{"formula": "gaseous BHMeCl", "case": "name: chloro(methyl)borane", "xc": "ωB97M-V without VV10//ωB97X-D3(BJ)", "remark": "not checked against measurements", "mean static electronic polarizability [Å³]": 6.34}
{"formula": "gaseous Al(tBu)", "case": "name: (tert-butyl)aluminium", "xc": "ωB97M-V without VV10//ωB97X-D3(BJ)", "remark": "not checked against measurements", "mean static electronic polarizability [Å³]": 14.5}
{"formula": "gaseous Cu(acac)(SMe2)", "case": "name: (acetylacetonato)(dimethyl sulfide)copper", "xc": "ωB97M-V without VV10//ωB97X-D3(BJ)", "remark": "not checked against measurements", "mean static electronic polarizability [Å³]": 21.3}
{"formula": "gaseous TeCl(SMe)", "case": "name: chloro(methanethiolato)tellurium", "xc": "ωB97M-V without VV10//ωB97X-D3(BJ)", "remark": "not checked against measurements", "mean static electronic polarizability [Å³]": 13.5}
{"formula": "gaseous Hf(OEt)4", "case": "name: tetraethoxohafnium", "xc": "ωB97M-V without VV10//ωB97X-D3(BJ)", "remark": "not checked against measurements", "mean static electronic polarizability [Å³]": 23.8}
{"formula": "gaseous AlMe3(OH2)", "case": "name: aquatrimethylaluminium", "xc": "ωB97M-V without VV10//ωB97X-D3(BJ)", "remark": "not checked against measurements", "mean static electronic polarizability [Å³]": 11.2}
{"formula": "gaseous Mo(MeCp)(CO)", "case": "name: carbonyl(methylcyclopentadienyl)molybdenum", "xc": "ωB97M-V without VV10//ωB97X-D3(BJ)", "remark": "not checked against measurements; a ground state's spin is unsure", "mean static electronic polarizability [Å³]": 18.2}
{"formula": "gaseous Si(CH2Ph)F3", "case": "name: (benzyl)trifluorosilane", "xc": "ωB97M-V without VV10//ωB97X-D3(BJ)", "remark": "not checked against measurements", "mean static electronic polarizability [Å³]": 15.2}
{"formula": "gaseous GaMe2", "case": "name: dimethylgallium", "xc": "ωB97M-V without VV10//ωB97X-D3(BJ)", "remark": "not checked against measurements", "mean static electronic polarizability [Å³]": 9.98}
{"formula": "gaseous LaCl2Br", "case": "name: bromodichlorolanthanum", "xc": "ωB97M-V without VV10//ωB97X-D3(BJ)", "remark": "not checked against measurements", "mean static electronic polarizability [Å³]": 14.1}
{"formula": "gaseous ZnMe(CH2Ph)", "case": "name: (benzyl)(methyl)zinc", "xc": "ωB97M-V without VV10//ωB97X-D3(BJ)", "remark": "not checked against measurements", "mean static electronic polarizability [Å³]": 18.3}
{"formula": "gaseous GeFI", "case": "name: fluoroiodogermylene", "xc": "ωB97M-V without VV10//ωB97X-D3(BJ)", "remark": "not checked against measurements", "mean static electronic polarizability [Å³]": 10.1}
{"formula": "gaseous Fe(O2CH)", "case": "name: (formato)iron", "xc": "ωB97M-V without VV10//ωB97X-D3(BJ)", "remark": "not checked against measurements; a ground state's spin is unsure", "mean static electronic polarizability [Å³]": 8.83}
{"formula": "gaseous Ru(EtCp)(dmpd)", "case": "name: (2,4-dimethylpentadienyl)(ethylcyclopentadienyl)ruthenium (DER)", "xc": "ωB97M-V without VV10//ωB97X-D3(BJ)", "remark": "not checked against measurements", "mean static electronic polarizability [Å³]": 27.8}
{"formula": "gaseous As(CF3)", "case": "name: (trifluoromethyl)arsenic", "xc": "ωB97M-V without VV10//ωB97X-D3(BJ)", "remark": "not checked against measurements", "mean static electronic polarizability [Å³]": 6.81}
{"formula": "gaseous Mo(PhEt)", "case": "name: (ethylbenzene)molybdenum", "xc": "ωB97M-V without VV10//ωB97X-D3(BJ)", "remark": "not checked against measurements", "mean static electronic polarizability [Å³]": 19.6}
{"formula": "gaseous GeCl(NMe2)2", "case": "name: chlorobis(dimethylamido)germanium", "xc": "ωB97M-V without VV10//ωB97X-D3(BJ)", "remark": "not checked against measurements", "mean static electronic polarizability [Å³]": 18.3}
{"formula": "gaseous B(OH)3", "case": "name: trihydroxyborane", "xc": "ωB97M-V without VV10//ωB97X-D3(BJ)", "remark": "not checked against measurements", "mean static electronic polarizability [Å³]": 4.18}
{"formula": "gaseous Si(nPr)(OMe)3", "case": "name: trimethoxy(propyl)silane", "xc": "ωB97M-V without VV10//ωB97X-D3(BJ)", "remark": "not checked against measurements", "mean static electronic polarizability [Å³]": 16.4}
{"formula": "gaseous W(CO)4(N2)", "case": "name: tetracarbonyl(dinitrogen)tungsten", "xc": "ωB97M-V without VV10//ωB97X-D3(BJ)", "remark": "not checked against measurements", "mean static electronic polarizability [Å³]": 19.8}
{"formula": "gaseous SiF(NHMe)", "case": "name: fluoro(methylamido)silicon", "xc": "ωB97M-V without VV10//ωB97X-D3(BJ)", "remark": "not checked against measurements", "mean static electronic polarizability [Å³]": 7.80}
{"formula": "gaseous ZrOI2", "case": "name: diiodooxozirconium", "xc": "ωB97M-V without VV10//ωB97X-D3(BJ)", "remark": "not checked against measurements", "mean static electronic polarizability [Å³]": 16.7}
{"formula": "gaseous Y(tBu)Cl2", "case": "name: (tert-butyl)dichloroyttrium", "xc": "ωB97M-V without VV10//ωB97X-D3(BJ)", "remark": "not checked against measurements", "mean static electronic polarizability [Å³]": 17.7}
{"formula": "gaseous WClBr", "case": "name: bromochlorotungsten", "xc": "ωB97M-V without VV10//ωB97X-D3(BJ)", "remark": "not checked against measurements; a ground state's spin is unsure", "mean static electronic polarizability [Å³]": 12.1}
{"formula": "gaseous MoCl5(NH2)", "case": "name: amidopentachloromolybdenum", "xc": "ωB97M-V without VV10//ωB97X-D3(BJ)", "remark": "not checked against measurements", "mean static electronic polarizability [Å³]": 20.8}
{"formula": "gaseous TaCl5(thf)", "case": "name: pentachloro(tetrahydrofuran)tantalum", "xc": "ωB97M-V without VV10//ωB97X-D3(BJ)", "remark": "not checked against measurements", "mean static electronic polarizability [Å³]": 24.9}
{"formula": "gaseous LiH", "case": "name: lithium hydride", "xc": "ωB97M-V without VV10//ωB97X-D3(BJ)", "remark": "not checked against measurements", "mean static electronic polarizability [Å³]": 4.32}
{"formula": "gaseous Sn(NH2)2", "case": "name: diamidotin", "xc": "ωB97M-V without VV10//ωB97X-D3(BJ)", "remark": "not checked against measurements", "mean static electronic polarizability [Å³]": 9.39}
{"formula": "gaseous PMe2(NHMe)", "case": "name: dimethyl(methylamino)phosphine", "xc": "ωB97M-V without VV10//ωB97X-D3(BJ)", "remark": "not checked against measurements", "mean static electronic polarizability [Å³]": 11.2}
{"formula": "gaseous MoHF2", "case": "name: difluorohydridomolybdenum", "xc": "ωB97M-V without VV10//ωB97X-D3(BJ)", "remark": "not checked against measurements", "mean static electronic polarizability [Å³]": 6.11}
{"formula": "gaseous ZnH", "case": "name: zinc monohydride", "xc": "ωB97M-V without VV10//ωB97X-D3(BJ)", "remark": "not checked against measurements", "mean static electronic polarizability [Å³]": 6.04}
{"formula": "gaseous SbBr3", "case": "name: antimony tribromide", "xc": "ωB97M-V without VV10//ωB97X-D3(BJ)", "remark": "not checked against measurements", "mean static electronic polarizability [Å³]": 16.1}